DFT results

When Ge_Ag in Ag2HgGeTeS3 (space group #8) is calculated with a hydrogen-like model (on r2SCAN+rVV10's band mass) (remark: a hydrogen-like estimate), the DD-RSH-CAM donor ionization energy is 0.01 eV and the DD-RSH-CAM depth of the defect's deepest level from the nearer band edge is 0.01 eV.
We ran the study of a defect in DD-RSH-CAM (with r2SCAN's lattice and size correction) on Ag_Ca in CaFe2O4-type monocalcium gallate and found that its DD-RSH-CAM donor ionization energy is 4.45 eV, its acceptor charge transition level (CTL) of the defect above EV in DD-RSH-CAM is 2.26 eV and its DD-RSH-CAM depth of the defect's deepest level from the nearer band edge is 2.26 eV.
When Br_i in BaIn2O4 (space group #14) is calculated with the study of a defect in DD-RSH-CAM (with r2SCAN's lattice and size correction), the DD-RSH-CAM donor ionization energy is 2.27 eV, the acceptor charge transition level (CTL) of the defect above EV in DD-RSH-CAM is 2.46 eV and the DD-RSH-CAM depth of the defect's deepest level from the nearer band edge is 1.64 eV.
When H_i in CuCd2GaSe4 (space group #121) is calculated with the study of a defect in DD-RSH-CAM (with r2SCAN+rVV10's lattice and size correction), the DD-RSH-CAM donor ionization energy is 0.27 eV, the acceptor charge transition level (CTL) of the defect above EV in DD-RSH-CAM is 1.72 eV, the DD-RSH-CAM depth of the defect's deepest level from the nearer band edge is 0.27 eV and the H⁺ interstitial formation energy for EF at the top of the valence band (DD-RSH-CAM, chemical potential set by H2 gas) is 0.45 eV.
When Mg_i in Mg2ZnSeS2 (space group #36) is calculated with the study of a defect in DD-RSH-CAM (with r2SCAN's lattice and size correction), the DD-RSH-CAM donor ionization energy is 1.10 eV, the acceptor charge transition level (CTL) of the defect above EV in DD-RSH-CAM is 4.21 eV and the DD-RSH-CAM depth of the defect's deepest level from the nearer band edge is 1.10 eV.
When Y_Ti in Ruddlesden–Popper Sr3Ti2O7 is calculated with the study of a defect in DD-RSH-CAM (with r2SCAN's lattice and size correction), the DD-RSH-CAM donor ionization energy is 3.52 eV, the acceptor charge transition level (CTL) of the defect above EV in DD-RSH-CAM is 1.38 eV and the DD-RSH-CAM depth of the defect's deepest level from the nearer band edge is 1.38 eV.
When Co_i in tetraboron carbide (space group #8) is calculated with the study of a defect in DD-RSH-CAM (with r2SCAN's lattice and size correction), the DD-RSH-CAM donor ionization energy is 1.47 eV, the acceptor charge transition level (CTL) of the defect above EV in DD-RSH-CAM is 3.61 eV and the DD-RSH-CAM depth of the defect's deepest level from the nearer band edge is 1.47 eV.
We ran a hydrogen-like model (on r2SCAN+rVV10's band mass) on H_i in RhSbTe (space group #198) (remark: a hydrogen-like estimate) and found that its DD-RSH-CAM donor ionization energy is 0.03 eV and its DD-RSH-CAM depth of the defect's deepest level from the nearer band edge is 0.03 eV.